1. GaAlNAs in R3m: r2SCAN+rVV10 N(E) within ~0.2 eV of EF 0.209 states/eV per atom
2. Pb2ZrNbO6 in Pmm2: optB88-vdW N(E) within ~0.2 eV of EF 0.374 states/eV per atom